With r2SCANh, we obtain for CaAg8Zn15Ga8S32 [I-4, no. 82] a net spin moment of 0.00 μB per atom. Calculations on the (101) surface of Sr3CaRu2O9 [P21/c] with r2SCAN yield a surface energy of 1.17 J/m2.